formula  space group  method  result
Nb6SiSb  F4132, no. 210  anisotropic Eliashberg theory in r2SCAN  r2SCAN superconducting critical temperature from the anisotropic Eliashberg equations 8.6 K
beta-ZrSi  -  r2SCAN  magnetic moment 0.00 μB per atom
Ga7GeAs3S4  Pm, no. 6  r2SCAN+rVV10  E_form -0.55 eV atom⁻¹
Cu3HfTa3O11  Cc  r2SCAN+U  atomic volume 11.9 Å^3/atom
Ni5CoS4  C2, no. 5  PBEsol  shear modulus G 60 GPa; Young modulus 160 GPa
CdI2-type GeS2  -  DD-r2SCANH with spin-orbit coupling  lowest direct band-to-band transition energy minus band gap in DD-r2SCANH 0.61 eV
Sc3RuN  Pm-3m, no. 221  r2SCAN  atomic volume 16.3 Å^3/atom
Ta6Bi2O  P-4m2, no. 115  r2SCAN, intrinsic part, bands filled at 300 K  σ_SH (r2SCAN) -794 ħ/e S/cm; SHC for spin along the spin-current direction (r2SCAN) 252 ħ/e S/cm